Computed values

[HSE06] HfO2, Sn migration by the interstitial mechanism, monoclinic, charge 0 (remark: this method missed its lab check): activation energy for migration along [1 0 1] = 2.12 eV